Computed values

compound; symmetry; system; theory; remark; net moment [μB per atom]
rhombohedral TiVO3; R3c, rhombohedral; -; r2SCAN; -; 0.00
Nd2FeCoO6; P4/mmm; at 10 GPa; revTPSS; doubtful: the cells may be in different spin or electronic states, so their differences needn't come from the stated change; 0.93
rhombohedral TaNb2Co8Al; R3m, rhombohedral; ↑↓↑↓ spin stacking of (11-20) planes; WC; doubtful; 0.00
VPt2Se5Te; P3m1; -; r2SCAN+rVV10; -; 0.15
Na3CrBr6; P-31c; -; PBE0; -; 0.30
orthorhombic Ga2CrTeO8; Cmmm, orthorhombic; constrained to the In2CrTeO8 lattice; HSE06; -; 0.17
cubic TiV15; Pm-3m, cubic; constrained to the TiNb15 lattice; PBEsol; doubtful; 0.03
tetragonal Cr3FeAl4; P4/mmm, tetragonal; -; mBEEF; not the ground state; 1.31
orthorhombic Hf2FeSi; Cmcm, orthorhombic; -; r2SCAN+rVV10; -; 0.17
cubic PuPt3; Pm-3m, cubic; -; r2SCAN+SOC; doubtful; 1.04
rhombohedral Ni2CoGaO6; R3, rhombohedral; biaxially strained by +1% in the (0001) plane; PBEsol; -; 0.20
Y2FeC2; C2/m; spins ferromagnetic; r2SCAN; -; 0.19